Cr6AlSi (space group P4/mmm) / r²SCAN-L (remark: doubtful) / density of states within about 0.2 eV of the Fermi level 0.436 states/eV per atom / spin polarisation near the Fermi level -90.61 % / largest spin moment on one atom 2.040 μB
Zr2Ti2MoC4 (space group Cm), -1.5% biaxial strain in the (001) plane / PBEsol / density of states within about 0.2 eV of the Fermi level 0.444 states/eV per atom / energy relative to the unstrained cell 8.811 meV/atom / mean in-plane stress, positive in tension -7.721 GPa
α′-Ag3In (space group Pm-3m), [110] axis strained uniaxially by +2.4% / PBEsol / density of states within about 0.2 eV of the Fermi level 0.287 states/eV per atom / mean Fermi velocity 12.24 10⁵ m/s / energy relative to the unstrained cell 1.814 meV/atom / uniaxial stress, positive in tension 1.475 GPa
VFeNi2 (space group P4/mmm), under biaxial strain of -0.5% in the (001) plane / PBEsol+SOC (remark: doubtful) / density of states within about 0.2 eV of the Fermi level 0.790 states/eV per atom / largest spin moment on one atom 1.401 μB / largest orbital moment on one atom, in size 0.045 μB
Ru2PtAl3 (space group P4/mmm), at 20 GPa / WC / density of states within about 0.2 eV of the Fermi level 0.441 states/eV per atom
Ru7Co (space group Fm-3m), under biaxial strain of -1.6% in the (001) plane / TASK / density of states within about 0.2 eV of the Fermi level 0.971 states/eV per atom
AuCu2Al3 (space group P4/mmm) / HSE06 / density of states within about 0.2 eV of the Fermi level 0.144 states/eV per atom
BeAg2SnSe4 (space group I-42m), +2% biaxial strain in the (001) plane / LDA / density of states within about 0.2 eV of the Fermi level 0.138 states/eV per atom
Sr2LaWO6 (space group C2/m), +0.5% biaxial strain in the (001) plane / PBEsol / density of states within about 0.2 eV of the Fermi level 0.425 states/eV per atom / energy relative to the unstrained cell 0.285 meV/atom / mean in-plane stress, positive in tension 0.737 GPa
Mn5Ir4 (space group I4/mmm), at 3 gigapascals / v2-sregTM (remark: not the ground state; doubtful) / density of states within about 0.2 eV of the Fermi level 0.676 states/eV per atom / spin polarisation near the Fermi level 36.62 % / largest spin moment on one atom 2.670 μB
Pd2CuSn4 (space group R-3m), +3% biaxial strain in the (11-20) plane, other dimensions held / r²SCAN+SOC / density of states within about 0.2 eV of the Fermi level 0.383 states/eV per atom
UBiTe (space group P4/nmm) / r2SCAN / density of states within about 0.2 eV of the Fermi level 0.742 states/eV per atom / spin polarisation near the Fermi level 78.08 % / largest spin moment on one atom 2.721 μB
ZrNi2Sn (space group Fm-3m) / WC / density of states within about 0.2 eV of the Fermi level 0.579 states/eV per atom / mean Fermi velocity 3.707 10⁵ m/s
AgSbO2 (space group R-3m) / r2SCAN (remark: doubtful) / density of states within about 0.2 eV of the Fermi level 0.618 states/eV per atom
AlB3NP3 (space group Pm) / HSE06 / density of states within about 0.2 eV of the Fermi level 0.027 states/eV per atom
CoNiSi2 (space group Pmc2_1), under biaxial strain of -0.5% in the (001) plane / r²SCAN+rVV10 / density of states within about 0.2 eV of the Fermi level 0.312 states/eV per atom